r²SCAN+rVV10 predicts that BiSn2Te3 (Immm) has a plasma energy ħω_p of 4.93 eV, a √⟨v_F²⟩ of 8.69 ×10⁵ m/s, a bulk resistivity × electron mean free path of 19.6 ×10⁻¹⁶ Ω m², an ω$_p$,min of 3.69 eV, a largest principal plasma frequency of 5.71 eV and a resistivity × MFP along the best axis of 14.0 ×10⁻¹⁶ Ω m².
r²SCAN gives cubic ordered Sr$_{0.5}$Ca$_{0.5}$Sn$_2$ (F-43m) a plasma energy ħω_p of 3.12 eV, a √⟨v_F²⟩ of 7.28 ×10⁵ m/s and a bulk resistivity × electron mean free path of 41.0 ×10⁻¹⁶ Ω m².
r²SCAN predicts that Y4Al3 (P6/mmm) has a plasma energy ħω_p of 2.91 eV, a √⟨v_F²⟩ of 3.47 ×10⁵ m/s, a bulk resistivity × electron mean free path of 22.6 ×10⁻¹⁶ Ω m², an ω$_p$,min of 2.84 eV, a largest principal plasma frequency of 3.04 eV and a resistivity × MFP along the best axis of 18.0 ×10⁻¹⁶ Ω m².
r²SCAN predicts that orthorhombic Hf$_2$MoZn$_2$ (Cmmm) has a plasma energy ħω_p of 4.50 eV, a √⟨v_F²⟩ of 4.33 ×10⁵ m/s, a bulk resistivity × electron mean free path of 11.4 ×10⁻¹⁶ Ω m², an ω$_p$,min of 2.55 eV, a largest principal plasma frequency of 5.64 eV and a resistivity × MFP along the best axis of 7.68 ×10⁻¹⁶ Ω m².